{"compound": "RuPt₂Au", "space_group": "P4/mmm", "method": "PET-OMAD-S (machine-learned potential)", "remark": "without LO-TO splitting", "top optical phonon [cm-1]": 225}